DFT results

compound & case & theory & remark & result \\
\hline
gas-phase reaction Al(CH3CH(CH2)CH3)3 → Al(CH3CH(CH2)CH3)2(CH3) + CH3CHCH2 & - & r²SCAN-D4//PBE0-D3(BJ) & the same calculation in ωB97M-V missed its lab check on main-group barriers & ΔH‡_298 (single step) 129.9 kJ mol⁻¹ \\
oxidative addition reaction IrH(CO)3 + H2 → IrH3(CO)3 in the gas phase & - & CCSD(T)//ωB97X-D3(BJ) & the same calculation in ωB97M-V missed its lab check on activation energies; its basis overbinds saddles with such heavy atoms, so the barrier is probably too low & singlet TS enthalpy relative to isolated reactants (T = 298 K) 3.9 kJ mol⁻¹ \\
gas-phase reaction InCl2(OMe) → InHCl2 + HCHO & - & ωB97M(2)//PBE0-D3(BJ) & not checked against measurements & ΔH^‡(298 K), single step 139.4 kJ mol⁻¹ \\
gas-phase reaction Al(CH3CH(CH2)CH3)2Cl → Al(CH3CH(CH2)CH3)(CH3)Cl + CH3CHCH2 & - & ωB97M-V//PBE0-D3(BJ) in PySCF & this method missed its lab check on main-group barriers & ΔH‡_298 (single step) 149.0 kJ mol⁻¹ \\
gas-phase reaction Al(OiPr)3 + NH3 → Al(NH2)(OiPr)2 + iPrOH & - & ωB97M(2)//PBE0-D3(BJ) & not checked against measurements; the saddle lies below the separated products; the reactants first form a complex; the barrier from the reactants' complex may be much higher & single-step enthalpy barrier at 298 K from separated reactants -29.1 kJ mol⁻¹ \\
gas-phase reaction Al(iPr)3 + HF → Al(iPr)2F + C3H8 & - & PBE0-D3(BJ) & not checked against measurements; the reactants first form a complex; the barrier from the reactants' complex may be much higher & single-step enthalpy barrier at 298 K from separated reactants -30.6 kJ mol⁻¹; ΔS‡ (298 K, 1 bar), one step, relative to separated reactants -159 J/(mol K) \\
the gas-phase reaction HfCl4 + cyclo[CH2SiH2CH2SiH2] → Hf(CH2SiH2CH2SiH2Cl)Cl3 & second reactant: a molecular model of a carbosilane ring of two Si; surface modeled: a low-k organosilicate & PBE0-D3(BJ)//ωB97X-D3(BJ) & not checked against measurements; another of the model's groups binds in the highest saddle, which may lie too low & singlet TS enthalpy relative to isolated reactants (T = 298 K) 85.8 kJ mol⁻¹ \\
the gas-phase abstraction Ru(cymene)(chd) + OH → Ru(cyclo[C(CH(CH3)2)CHCHC(CH2)CHCH])(chd) + H2O & chd: 1,3-cyclohexadiene, cymene: p-cymene & PW6B95-D3(BJ)//ωB97X-D3(BJ) & the same calculation in ωB97M-V missed its lab check on activation energies & enthalpy of the doublet transition state relative to the separated reactants at 298 K -58.9 kJ mol⁻¹ \\